DFT results

r²SCAN on r²SCAN+rVV10 geometries predicts that a free-standing (112) slab of tetragonal (P42/nmc) Hf0.5Zr0.5O2 with 8 cation layers (indices for lattice parameters 3.6, 3.6 and 5.2 Å, cation planes alternately Hf and Zr, ε_biaxial = -1.5%, pristine surfaces) (remark: not checked against measurements) has a magnitude of the vacuum potential step across the slab of 0.01 eV.